* methylated amorphous SiO2 as a model for SiOCH, with 2.8 Si–CH3 nm⁻² and 1.4 OH nm⁻², reaction APTES → C9H22NO3Si* + H* (by N-H scission, opening one of the surface's Si-O bonds; APTES = (3-aminopropyl)triethoxysilane), supercell area of 1.45 nm²: r²SCAN+rVV10 (remark: this method missed its lab check on barriers; one patch of a glass that a learned potential made; the slab may have a lower form) activation barrier relative to the adsorbed state 1.34 eV, ΔETS (vs. separated reactants) -0.10 eV
* Lu3Ni2Ge3 in Cmcm, #63, r2SCAN-optimized geometry with lattice parameters a < b < c: GGA-PBEsol a-axis ρ₀λ figure of merit in the constant-mean-free-path approximation 20.9 ×10⁻¹⁶ Ω m², ρ₀λ product along b (constant mean free path approximation) 27.3 ×10⁻¹⁶ Ω m², resistivity–mean free path product for transport along c, constant-λ approximation 44.1 ×10⁻¹⁶ Ω m², ρ·λ (constant-MFP model, with ρ taken as 3/Tr σ) 28.0 ×10⁻¹⁶ Ω m²
* gas-phase silylation reaction WCl5 + SiH2Cl2 → W(SiHCl2)Cl4 + HCl: PBE0-D3(BJ)//ωB97X-D3(BJ) (remark: not checked against measurements; strong spin-orbit coupling is left out) reaction enthalpy ΔHr (298 K) 60.0 kJ mol⁻¹
* NH2 on (CH3)3CN/Mo(110) at a precoverage of 1.7 (CH3)3CN/nm², A = 1.75 nm²: optB88-vdW//rev-vdW-DF2 (remark: the same calculation in rev-vdW-DF2 missed its lab check on clean surfaces; the clean surface's cell may differ in width) E_ads − E_ads(clean surface), positive if weaker -0.01 eV
* amorphous InGaZnO4, defect-free: HSE06 on r²SCAN geometries (remark: such values missed their lab check; a learned potential made the glass) mean size of the quadrupole coupling C_Q of ⁶⁷Zn (highest of 8 quenched samples) 24.6 MHz, scatter (1σ) of the mean size of the quadrupole coupling C_Q of ⁶⁷Zn (over 8 quenched samples) 1.6 MHz, mean size of the quadrupole coupling C_Q of ⁷¹Ga (mean over 8 quenched samples) 16.8 MHz, mean size of the quadrupole coupling C_Q of ⁷¹Ga (lowest of 8 quenched samples) 15.0 MHz, mean size of the quadrupole coupling C_Q of ⁷¹Ga (highest of 8 quenched samples) 18.6 MHz, scatter (1σ) of the mean size of the quadrupole coupling C_Q of ⁷¹Ga (over 8 quenched samples) 1.2 MHz
* gas-phase dissociative ionization e⁻ + GaMe2F → GaMeF⁺ + CH3 + 2 e⁻: B2GP-PLYP-D3(BJ)//ωB97X-D3(BJ) (remark: not checked against measurements) Eth (thermochemical, 0 K) 10.42 eV
* AlHF(ads) → AlH(ads) + F(ads) on the Rh(111) surface: harmonic transition-state theory on rev-vdW-DF2 (remark: this method missed its lab check on barriers; a bond is so stretched that an adsorbate may be little more than its pieces) base-10 logarithm of the forward reaction rate constant in s⁻¹ at 200 °C -12.1, base-10 logarithm of the forward reaction rate constant in s⁻¹ at 300 °C -7.8, base-10 logarithm of the forward reaction rate constant in s⁻¹ at 400 °C -4.7
* hydroxylated m-HfO2(-111) (2.3 terminal OH/nm², 2.3 bridging OH/nm²), reaction O-H* + Hf(NMe2)4 → O-Hf(NMe2)3* + HNMe2 (Hf(NMe2)4 = tetrakis(dimethylamido)hafnium), supercell area of 1.31 nm²: r²SCAN+rVV10 (remark: not checked against measurements) final-state energy with products adsorbed, relative to reactants at infinite separation -3.17 eV, ΔE_rxn (separated reactants → separated products) -2.72 eV, energy of desorption of the volatile product 0.45 eV
* RuCl(CO)3 adsorbed on CsCl-type RuSi(110) with Ru/Si termination: optB88-vdW//rev-vdW-DF2 (remark: the same calculation in rev-vdW-DF2 missed its lab check; some starts fell apart, so it may be short-lived) formation energy E_f with respect to solid ruthenium and gaseous CH4, H2O, HCl and H2 3.16 eV
* C2 on O-precovered Ru(0001) (3.9 O/nm²), A = 1.02 nm²: r²SCAN+rVV10//rev-vdW-DF2 (remark: the same calculation in rev-vdW-DF2 missed its lab check on clean surfaces) formation energy with CH4(g) and H2(g) as reference states 3.89 eV, E_ads − E_ads(clean surface), positive if weaker 0.75 eV
* gas-phase dissociative electron attachment e⁻ + BMe2(OiPr) → BMe2 + OiPr⁻: CCSD(T)//ωB97X-D3(BJ) (remark: not checked against measurements) Eth (thermochemical, 0 K) 4.15 eV
* beta-SiC, vanadium incorporated on the silicon sublattice, defect charge of +1: GGA-PBEsol (remark: from a small supercell, whose images affect the defect strongly) isotropic on-site force constant of V 27.1 eV/Å²